1. rhombohedral Cr2 Hf1 Mn6 Zr3 (R3m): DFT-r2SCAN (remark: doubtful: it includes the strain energy of another functional's geometry) mixing enthalpy with respect to R$\bar{3}$m Zr$_{2}$CrMn$_{3}$ and R$\bar{3}$m Hf$_{2}$CrMn$_{3}$ 1.220 meV per atom